Calculated properties

| Crystal | Symmetry | Case | Theory | Remark | Calculated bandgap energy [eV] |
|---|---|---|---|---|---|
| orthorhombic LuTaO₄ | #36 | +2% [001] uniaxial strain | DFT-PBEsol | - | 3.46 |
| monoclinic K₄CuAgSbBi | #8 | - | ωB97X | - | 5.28 |
| tetragonal SrTaO₃ | #140 | - | DFT-HSE06 | - | 0.00 |
| orthorhombic Ru₂AgCu₃ | #38 | +1.5% [001] uniaxial strain | DFT-PBEsol | - | 0.00 |
| cubic Y₃SiN | #221 | - | PBEsol+SOC | - | 0.00 |
| hexagonal TaW₃S₈ | #187 | in the unit cell of TaW₃Se₈ | DFT-HSE06 | - | 0.00 |
| monoclinic Pt₃S₃TeSe₂ | #8 | +1.6% (001) biaxial strain | WC | - | 0.00 |
| hexagonal ZrTe₂ | #186 | +3.6% strain along the [11-20] axis, no transverse cell relaxation | DFT (LDA) | - | 0.00 |
| tetragonal Mn₂Pt₂PdNi | #99 | - | DFT (LDA) | doubtful: it relaxed to a cell whose proportions differ from the given one's by over 8% | 0.00 |
| triclinic C₁₀H₆Cl₂N₂O₄ | #2 | - | DFT (LDA) | - | 1.26 |
| Ga3AlN2As2 | Pm | -1% biaxial strain in the (001) plane | DFT-r2SCAN | - | 0.00 |
| tetragonal Hf₂RuPt₃Si₄ | #115 | at a pressure of 15 GPa | M06-SX | - | 0.00 |